compound & system & method & remark & log10(D [cm²/s]) (q = +2, T = 100 °C) & log10(D [cm²/s]) (q = +2, T = 200 °C) & log10(D [cm²/s]) (q = +2, T = 300 °C) & log10(D [cm²/s]) (q = +2, T = 400 °C) \\
\hline
oxygen vacancy in low-density amorphous InGaZnO4 (4.75 g/cm³) & structure 1, 168 atoms per cell & HSE06 (relaxed in HSE06) + transition-state theory with r2SCAN prefactors & a learned potential made the glass; not checked against measurements & -22.6 & -18.1 & -15.2 & -13.1 \\